## ZrNb₂ (Fd3̄m)
TPSS results
mean density of states in a window of roughly ±0.4 eV centred on EF: 1.557 states/eV per atom

## ordered Cd₀.₇₅Zn₀.₂₅Te (P3m1), Cd_{Zn}⁰, 32-atom cell, from the pure elements
PBE results
formation energy: -0.1 eV

## ZrTi3Si8 (Amm2), neutral Si vacancy (next to 2 Si, 4 Ti and 2 Zr), 36-atom cell
r2SCAN results
mean density of states in a window of roughly ±0.4 eV centred on EF: 0.286 states/eV per atom

## TiSiGe (P2/c), (0 0 1) slab, 9.0 Å film
r2SCAN results
E_surf: 1.7 J m-2

## L10 NiFe (P4/mmm), (1 1 0) slab, 8.9 Å film
PBE results
E_vac − EF: 4.6 eV

## coloradoite (HgTe), (1 1 0) slab, 13.8 Å film
PBEsol results
electron affinity (EA): 4.6 eV
observed: HgTe (F-43m): electron affinity 5.5 eV

## Heusler ScCu₂In, (1 1 0) slab, 6.8 Å film
r2SCAN results
mean density of states in a window of roughly ±0.2 eV centred on EF: 0.597 states/eV per atom

## BeGeAs₂ (R3m), (112̄0) slab, 3.8 Å film
PW91 results
ionisation energy: 5.3 eV

## wurtzite AlAs, (112̄0) slab, 4.0 Å film
PBEsol results
computed smallest direct gap: 2.080 eV
observed: bulk AlAs (zincblende, F-43m): smallest direct gap 3.0 eV

## Hf₂RuNi (P4/mmm)
PBE results
a-axis lattice constant: 3.212 Å
c-axis lattice parameter: 6.428 Å
density: 12.94 g cm⁻³
mean nearest-neighbor separation: 2.775 Å
shortest interatomic distance: 2.767 Å

## AuIn2Ag2 (Fmm2)
PBEsol results
density: 11.01 g cm⁻³
mean nearest-neighbor separation: 2.855 Å

## zinc blende MgSe, (1 1 0) slab, 12.6 Å film
PBE results
remark: doubtful: it includes the strain energy of another functional's geometry
E_surf: 0.4 J m-2